1. hexagonal Mg6MnGa2 in P-62m: PBEsol+DMFT (remark: not the ground state) maximum long-time d-shell magnetic moment in the paramagnetic phase 3.445 μ_B, instantaneous d-shell moment (maximum over sites) 3.563 μ_B